Simulation summary

Compound	Case	Theory	Remark	Residual energy change ΔE (relaxed slab and departed species at rest minus unperturbed slab and free projectile) [eV]
uncovered amorphous Al2O3 surface	one impact of a neutral 15 eV Ar atom, 0 K slab, normal-incidence trajectory whose line lies 0.79 Å from O 0.6 Å under the top and 0.88 Å from Al 1.2 Å under the top	PBEsol on r2SCAN geometries	not checked against measurements; one trajectory, not a mean; a learned potential made the glass	1.32
clean Si(100)-p(2×2) with buckled dimers	one impact of a neutral 50 eV Ar atom, incident at 75° from the normal, on a line that passes 0.90 Å from Si at the top and 1.96 Å from Si 0.7 Å below the top, slab at 0 K	PBEsol on r2SCAN geometries	not checked against measurements; one trajectory, not a mean; too near zero to tell its sign	0.08
SiO2 α-quartz (0001) with 9.7 geminal Si–OH per nm², following replacement of 6.3 OH per nm² with Cl	one impact of a neutral 25 eV Ar atom, normal incidence, aimed 0.1 Å from the highest Si atom, on a line passing 1.97 Å from Cl 2.7 Å above the top and 1.32 Å from H 1.7 Å above the top, slab at 0 K	r2SCAN+rVV10 on r2SCAN geometries	not checked against measurements; one trajectory, not a mean; too near zero to tell its sign	0.35